An O atom (in C4H10BO2; bonded to B and C; one of 2 alike) of the adsorbed product of the step O-H* + B(OEt)3 → O-B(OEt)2* + EtOH on α-cristobalite SiO2(101) with 4.9 single silanols per nm² (coverage 0.61 per nm²) was studied in r2SCAN+rVV10 (remark: the product may have lower forms), where its r(O-B) equals 1.35 angstrom, its r(O-C) equals 1.44 angstrom and its z − z(top heavy atom of the adsorbate-free surface) equals 1.8 angstrom.
Within HSE, an interstitial O atom adjacent to a B substitutional in diamond-cubic Ge in Fd-3m, #227 (charge -1, at the measured lattice, C1 point symmetry with approximate Cs) is found to have an O–B bond length at the defect (64-site supercell, single k-point) of 1.368 angstrom.